{"formula": "a-SiO2 terminated by OH at an areal density of 4.1 nm⁻²", "case": "band of the O-H stretch of weakly hydrogen-bonded OH bonded to Hf and Si (one mode per cell) at the reacting site after the step (O)2HfCl2* + H2O → (O)2HfCl(OH)* + HCl (earlier: HfCl4 binds at O-H and loses Cl as HCl, then the grafted group loses Cl as HCl to another O-H), 1.5 nm² cell", "xc": "HSE06-D3(BJ)", "remark": "such values missed their lab check in r2SCAN+rVV10; one small patch, and a learned potential made the glass; the product may have lower forms", "harmonic wavenumber [1/cm]": 3719}